Simulation summary

Formula & Symmetry & Case & Functional & Calculated energy band gap [eV] \\
\hline
tetragonal AgBSe$_2$ & I-42d, tetragonal & - & HSE & 2.56 \\
monoclinic MgCd$_2$Te$_3$ & Cc, monoclinic & - & DD-r²SCANH with spin-orbit coupling & 2.31 \\
Rb2AlF5 & P4/mmm & - & G0W0 with spin-orbit coupling & 11.04 \\
rhombohedral Ba$_3$W$_2$O$_9$ & R-3c, rhombohedral & - & HSE & 5.13 \\
orthorhombic Lu$_3$InS$_6$ & Cmc2$_1$, orthorhombic & - & HSE & 2.93 \\
orthorhombic calcium hafnate & Pnma, orthorhombic & start: HSE06 & G0W0@HSE06 with spin-orbit coupling & 7.23 \\
rhombohedral BaZr(BO$_3$)$_2$ (barium zirconium borate) & R-3c, rhombohedral & - & G0W0 with spin-orbit coupling & 7.15 \\
trigonal Ti$_8$Al$_4$C$_3$O & P-3m1, trigonal & - & HSE & 0.00 \\